Computed values

Pb<sub>2</sub>TiSnO<sub>6</sub> (space group R3m, no. 160)
functional: MACE-MPA-0 (machine-learned potential)
E<sub>form</sub>: -2.0 eV per atom

AgCuI2 (space group R-3m)
functional: DFT (PBE)
remark: doubtful: it includes the strain energy of another functional's geometry
E<sub>form</sub>: -0.1 eV per atom

Zr<sub>2</sub>SiC<sub>3</sub> (space group Cm, no. 8)
functional: PET-OMat-S (machine-learned potential)
E<sub>form</sub>: 0.2 eV per atom

Sn<sub>2</sub>CdS<sub>3</sub> (space group P-3m1, no. 164)
functional: SevenNet-l3i5 (machine-learned potential)
E<sub>form</sub>: -0.4 eV per atom